{"formula": "Sc6Ir2O", "sg": "P21/c", "xc": "r2SCAN, with independent particles", "film's extinction coefficient k at 193 nm": 1.99, "film's refractive index n at 193 nm": 1.40, "thickness for an optical density of 3 at 193 nm [nm]": 55}
{"formula": "tetragonal TlY5Te4", "sg": "I4/m", "xc": "phonons alone in PBEsol, at 300 K", "mean free path of electrons at 300 K [nm]": 6.5}
{"formula": "orthorhombic GeSeS (100) surface", "sg": "I2_12_12_1", "xc": "r2SCAN meta-GGA", "surface energy [J/m²]": 0.40}
{"formula": "ScAl7N8", "sg": "Cm", "xc": "a calculation of effective masses (r2SCAN on HSE06's structure, without spin-orbit coupling)", "electron mass in the lightest direction [mₑ]": 0.32, "electron mass in the heaviest direction [mₑ]": 0.33, "density-of-states mass of the electrons [mₑ]": 0.32, "electrons' distance to the next band at their edge [eV]": 0.61, "electrons' least distance to the next band, among the states near their edge [eV]": 0.48, "distance from the electrons' edge to the other spin's [eV]": 0.00}